Computed values

## ordered Pt2Ge0.5Si0.5 (C2/m), substitutional Sb impurity at the Si site (Sb_Si), site fraction 1/4
PW91 results
density of states N(E) averaged over approximately EF ± 0.4 eV: 0.278 states/eV per atom

## NiCu2Al (P3m1)
PBE results
K0: 135 GPa

## MnP-type nickel monosilicide, substitutional Ga impurity at the Si site (Ga_Si), site fraction 1/16
r2SCAN results
substitutional energy: 0.19 eV

## Ge7C (P-43m)
PBEsol results
remark: doubtful: it includes the strain energy of another functional's geometry
alloy formation energy referenced to the Fd-3m phases of carbon and germanium: 316.2 meV atom⁻¹

## CrB-type YGe, (010)-oriented surface, 16.1-Å-thick slab
PW91 results
remark: doubtful: it includes the strain energy of another functional's geometry
surface formation energy: 0.95 J/m^2

## NaCuCl2 (P3m1), (11-20) surface, 4.1 Å film
HSE06 results
E_vac − E_VBM: 5.69 eV

## vanadium(IV) sulfide (R-3m), nanosheet, 1L nanosheet
LDA results
work function Φ: 5.71 eV

## dizinc stannate (Pbam)
MACE-MPA-0 (machine-learned potential) results
isotropic shear modulus μ (Hill approximation): 57.01 GPa
Hill-averaged Young's modulus: 151.6 GPa

## ScVSi4, (110) film, about 8 Å thick (on the ordered crystal's own axes), with La for the outermost Sc
PBEsol results
remark: doubtful: the cells may differ in a second way, such as a distortion that only some of them made, so their differences needn't come from the stated change
work function Φ: 3.47 eV

## ordered InSe0.5S0.5 (R3m)
PBE+D3(BJ) results
atomic volume: 27.5 Å^3/atom

## ordered Ga0.25Al0.75P0.25As0.75 (R3m), (11-20)-oriented surface, 4.0-Å-thick slab
PBE+D3(BJ) results
E_vac − E_VBM: 5.49 eV

## Ag3Sn (Pmmn), (100) surface, 4.7 Å film
LDA results
surface formation energy: 0.90 J/m^2